isolated neutral Mg–Zr diatomic system, lowest state found, a positive value means Zr is the positive end of the dipole
functional: scalar-relativistic r2SCAN
dipole moment μ at an interatomic distance of 0.2 Å: 0.12 D
dipole moment μ at an interatomic distance of 0.25 Å: 1.79 D
dipole moment μ at an interatomic distance of 0.3 Å: 2.14 D
dipole moment μ at an interatomic distance of 0.35 Å: 2.85 D
dipole moment μ at an interatomic distance of 0.4 Å: 3.74 D
dipole moment μ at an interatomic distance of 0.45 Å: 4.58 D

gaseous Si(CH3)3(OSiH2OSiH2OSiH2N(CH3)2)
functional: ωB97X-D3(BJ)
dipole moment: 1.37 D

gaseous Ge(OH)2
functional: PBE0-D3(BJ)
dipole moment: 1.93 D
E(HOMO): -7.77 eV
calculated HOMO-LUMO energy gap: 6.12 eV
ZPVE: 71.6 kJ mol⁻¹
molar entropy under standard conditions of pressure, 298 K: 284 J/(mol K)
harmonic frequency of the mode with the highest IR intensity: 420 cm⁻¹

isolated neutral Se–Ta diatomic system, lowest state found, a positive value means Ta is the positive end of the dipole
functional: scalar-relativistic r2SCAN
dipole moment μ at an interatomic distance of 0.35 Å: 0.74 D
dipole moment μ at an interatomic distance of 0.4 Å: 2.75 D
dipole moment μ at an interatomic distance of 0.45 Å: -2.16 D
dipole moment μ at an interatomic distance of 0.5 Å: -2.25 D
dipole moment μ at an interatomic distance of 0.6 Å: -0.77 D
dipole moment μ at an interatomic distance of 0.7 Å: -1.19 D

gaseous SiF(OH), name: fluoro(hydroxo)silicon
functional: ωB97M-V without VV10//ωB97X-D3(BJ)
dipole moment: 0.75 D

gaseous Ru(cod)(CO)2, cod: 1,5-cyclooctadiene
functional: ωB97X-D3(BJ)
dipole moment: 3.51 D

gaseous SbCl2(NHMe), name: dichloro(methylamido)antimony
functional: ωB97M-V without VV10//ωB97X-D3(BJ)
dipole moment: 3.10 D

an isolated pair of neutral Zr and In atoms, lowest electronic state found, positive if the In end is positive
functional: scalar-relativistic r2SCAN
dipole moment μ at an interatomic distance of 0.7 Å: -5.06 D
dipole moment μ at an interatomic distance of 0.8 Å: -4.82 D
dipole moment μ at an interatomic distance of 0.9 Å: -5.26 D
dipole moment μ at an interatomic distance of 1 Å: -5.82 D
dipole moment μ at an interatomic distance of 1.1 Å: -6.25 D
dipole moment μ at an interatomic distance of 1.2 Å: -1.19 D

gaseous MoCp(OH)2, name: (cyclopentadienyl)dihydroxomolybdenum
functional: ωB97M-V without VV10//ωB97X-D3(BJ)
remark: a ground state's spin is unsure
dipole moment: 2.69 D

gaseous Ru(MeCp)2
functional: PBE0-D3(BJ)
electric dipole moment: 0.55 D
HOMO energy (E_HOMO): -5.87 eV
calculated HOMO–LUMO energy gap: 5.70 eV
zero-point vibrational energy: 591.0 kJ mol⁻¹
molar entropy in the standard state at 298 K: 443 J/(mol K)

gaseous MnI(CO)4, name: tetracarbonyliodomanganese
functional: ωB97M-V without VV10//ωB97X-D3(BJ)
dipole moment: 2.28 D

gaseous GeHMeCl2, name: dichloro(methyl)germane
functional: ωB97M-V without VV10//ωB97X-D3(BJ)
dipole moment: 2.74 D

gaseous Pt(SiH2Cl)Cl(CO)2
functional: ωB97X-D3(BJ)
dipole moment: 3.98 D

an isolated pair of neutral Al and Ga atoms, lowest electronic state found, positive if the Ga end is positive
functional: scalar-relativistic r2SCAN
dipole moment μ at an interatomic distance of 1.8 Å: -0.14 D
dipole moment μ at an interatomic distance of 2 Å: -0.20 D
dipole moment μ at an interatomic distance of 2.2 Å: -0.22 D

gaseous Sn(SiCl3)Cl3, name: trichloro(trichlorosilyl)tin
functional: ωB97M-V without VV10//ωB97X-D3(BJ)
dipole moment: 2.37 D

isolated neutral Be–Ni diatomic system, lowest state found, a positive value means Ni is the positive end of the dipole
functional: scalar-relativistic r2SCAN
dipole moment μ at an interatomic distance of 0.1 Å: -0.36 D
dipole moment μ at an interatomic distance of 0.125 Å: -0.30 D
dipole moment μ at an interatomic distance of 0.15 Å: -0.23 D
dipole moment μ at an interatomic distance of 0.2 Å: -0.19 D
dipole moment μ at an interatomic distance of 0.25 Å: -0.33 D
dipole moment μ at an interatomic distance of 0.3 Å: -0.56 D

gaseous [AlH2Br]2
functional: PBE0-D3(BJ)
dipole moment: 1.37 D
E(HOMO): -8.48 eV
calculated HOMO-LUMO energy gap: 7.37 eV
ZPVE: 84.1 kJ mol⁻¹
molar entropy under standard conditions of pressure, 298 K: 379 J/(mol K)
harmonic frequency of the mode with the highest IR intensity: 1621 cm⁻¹

isolated neutral Ga–Xe diatomic system, lowest state found, a positive value means Xe is the positive end of the dipole
functional: scalar-relativistic r2SCAN
dipole moment μ at an interatomic distance of 1.3 Å: 4.35 D
dipole moment μ at an interatomic distance of 1.4 Å: 4.58 D
dipole moment μ at an interatomic distance of 1.5 Å: 4.73 D
dipole moment μ at an interatomic distance of 1.6 Å: 4.80 D
dipole moment μ at an interatomic distance of 1.8 Å: 4.70 D
dipole moment μ at an interatomic distance of 2 Å: 4.31 D

isolated neutral B–As diatomic system, lowest state found, a positive value means As is the positive end of the dipole
functional: scalar-relativistic r2SCAN
dipole moment μ at an interatomic distance of 1.4 Å: -0.66 D
dipole moment μ at an interatomic distance of 1.5 Å: -0.69 D
dipole moment μ at an interatomic distance of 1.6 Å: 0.23 D

gaseous Ni(iPrCp)2
functional: PBE0-D3(BJ)
dipole moment: 0.41 D
E(HOMO): -5.04 eV
calculated HOMO-LUMO energy gap: 4.19 eV
ZPVE: 883.0 kJ mol⁻¹
molar entropy under standard conditions of pressure, 298 K: 573 J/(mol K)
harmonic frequency of the mode with the highest IR intensity: 3043 cm⁻¹

gaseous ZnCl2(OH2)
functional: PBE0-D3(BJ)
dipole moment: 4.58 D
E(HOMO): -8.52 eV
calculated HOMO-LUMO energy gap: 7.17 eV
ZPVE: 70.7 kJ mol⁻¹
molar entropy under standard conditions of pressure, 298 K: 359 J/(mol K)
harmonic frequency of the mode with the highest IR intensity: 309 cm⁻¹

gaseous Hf(C12H26N2O2)(OiPr)2 (C12H26N2O2 has SMILES CN(CCN(C)CC(C)(C)[O-])CC(C)(C)[O-]), from the crystal with space group P-1, 2 formula units per primitive cell, hypothetical packing copied from the Ti analogue
functional: rev-vdW-DF2
dipole moment: 4.37 D
mean distance between bonded hafnium and oxygen atoms: 1.996 angstrom
mean distance between bonded hafnium and nitrogen atoms: 2.438 angstrom

gaseous AlH2(EtCp)
functional: PBE0-D3(BJ)
electric dipole moment: 1.92 D
HOMO energy (E_HOMO): -6.31 eV
calculated HOMO–LUMO energy gap: 6.07 eV
zero-point vibrational energy: 403.8 kJ mol⁻¹
molar entropy in the standard state at 298 K: 388 J/(mol K)

an isolated pair of neutral Cl and Bi atoms, lowest electronic state found, positive if the Bi end is positive
functional: scalar-relativistic r2SCAN
dipole moment μ at an interatomic distance of 0.3 Å: 3.83 D
dipole moment μ at an interatomic distance of 0.35 Å: 4.43 D
dipole moment μ at an interatomic distance of 0.4 Å: 4.31 D
dipole moment μ at an interatomic distance of 0.45 Å: 2.17 D
dipole moment μ at an interatomic distance of 0.5 Å: -1.69 D
dipole moment μ at an interatomic distance of 0.6 Å: -3.08 D